Q: What does r2SCAN with HSE06 band edges give for Sc on Al's site in YAG (Y3Al5O12) (Ia-3d) (on the 16a site with 6 O neighbours at a mean 1.92 Å, with the pure elements as reservoirs) (remark: not checked against measurements)?
A: The E_form (E_F at midgap) is -1.11 eV and the most stable charge state with the Fermi level at midgap is 0.00 e.

Q: What does DFT-HSE06 give for aluminum on the silicon site complexed with silicon on the hafnium site in zircon-type hafnium silicate (charge -2, spin 1/2, about C1 symmetry)?
A: The spin population summed over all Al atoms is 0.00 electrons, the spin population summed over all Hf atoms is 0.01 electrons, the spin population summed over all O atoms is 0.35 electrons and the spin population summed over all Si atoms is 0.64 electrons.

Q: What does DFT-HSE06 give for an O vacancy near the Al2O3/As-terminated In0.5Ga0.5As(001) interface (5.2 Å into the amorphous Al2O3 from interface 2, the lower As-terminated (001) face of In0.5Ga0.5As against Al2O3, at a site bonded to 3 Al) (remark: one site in one model; shallow levels aren't counted)?
A: The stable charge state across the In0.5Ga0.5As band gap is 0.00 e.

Task: estimate the DFT-PBEsol result for amorphous Ti48C12N40 (melt-quenched) (remark: some light atoms bonded to each other; a learned potential made the glass).
Answer: shortest C–C nearest-neighbor distance 1.36 angstrom, closest C···N contact 1.37 angstrom, closest C···Ti contact 1.86 angstrom, shortest N–N nearest-neighbor distance 2.41 angstrom, closest N···Ti contact 1.86 angstrom and shortest Ti–Ti nearest-neighbor distance 2.58 angstrom

Task: estimate the transition-state theory with Eckart tunneling on ωB97M-V//ωB97X-D3(BJ) result for the gas-phase formation of Ir(C2H5)(CO)3 and Al(C2H5)2Cl from IrCl(CO)3 and Al(C2H5)3 via ligand exchange (remark: not checked against measurements; overstated, as the saddle lies below the reactants).
Answer: log10 of the reaction efficiency k/k_coll at 100 °C in the high-pressure limit -1.7, log10 of the reaction efficiency k/k_coll at 200 °C in the high-pressure limit -2.9, log10 of the reaction efficiency k/k_coll at 300 °C in the high-pressure limit -3.6 and log10 of the reaction efficiency k/k_coll at 400 °C in the high-pressure limit -4.1

Q: What does HSE06 on r2SCAN geometries give for an O atom (bonded to 1 In and 2 Ga at 1.87 to 2.06 Å) in amorphous indium gallium oxide with an atomic In:Ga ratio of 1:1 (defect-free, quenched sample 6) (remark: such values missed their lab check; a learned potential made the glass)?
A: The ¹⁷O quadrupole coupling constant (C_Q) is 4.02 MHz.

Task: estimate the PBEsol on HSE06 geometries result for molybdenum on the titanium site in tetragonal strontium titanate (charge +1, spin 1/2, about C1 symmetry, nucleus: O with 1 Mo at 1.96 Å, 1 Ti at 1.99 Å and 2 Sr at 2.70 to 2.72 Å, 1.96 Å from the atom with the most spin) (remark: some of the distortion may be the host's own).
Answer: isotropic part of the ¹⁷O hyperfine tensor 1.62 MHz, uniaxial hyperfine constant b of the oxygen-17 nucleus (A∥ = a + 2b) -6.08 MHz, oxygen-17 quadrupole coupling constant (QCC) -1.31 MHz and Voronoi atomic spin population ρ 0.048 electrons

Task: estimate the RPBE at r2SCAN's lattice result for beryllium on a lattice site complexed with a hydrogen interstitial in diamond (carbon) (charge 0, Cs symmetry, local vibrational mode: the 2nd highest of 3) (remark: may depend on the cell's size and k-points).
Answer: harmonic vibrational wavenumber 2151 cm⁻¹

Q: What does r2SCAN+rVV10 give for a single Pt adatom on Zr(0001) (remark: this method missed its lab check on metal adatoms; the slab's magnetism may be an artefact)?
A: The adatom binding energy relative to the free atom (negative = bound) is -7.530 eV.

Task: estimate the rev-vdW-DF2 result for an ordered monolayer of the carboxylic acid C19H38O2 (R-COOH → RCOO* + H*, R = octadecyl, H* on a surface anion) on clean monoclinic ZrO2(001) (2.48 molecules per nm², 2 per cell) (remark: this kind of calculation missed its lab check; such tilts were far too large; includes a rearrangement of the surface).
Answer: average tilt of the tails away from the perpendicular to the surface 64 degrees

Task: estimate the DFT-r2SCAN result for platinum on the gallium site in gallium phosphide (GaP) (net spin 2 μB at charge +1 and 3 μB at charge 0) (remark: the spin is unsure).
Answer: offset ΔQ of the potential energy curve minima for charge states +1 and 0 1.41 amu^½ Å and maximum ionic displacement between the +1 and 0 charge states 0.07 angstrom

Task: estimate the HSE06 ΔSCF on r2SCAN+rVV10 geometries result for an N atom (bonded to 2 C and Hf; one of 3 alike) of intact adsorbed Hf(NMe2)4 on Si0.5Ge0.5(100) with every Si–Ge dimer saturated by OH (on Si) and H (on Ge), adjacent dimers in a row oppositely oriented (coverage 0.82 per nm²) (remark: not checked against measurements; one random arrangement of the alloy; at best metastable, as a reacted form is lower).
Answer: N 1s binding energy minus that of N bonded to 2 C and one Hf in Hf(NMe2)4 gas -0.61 eV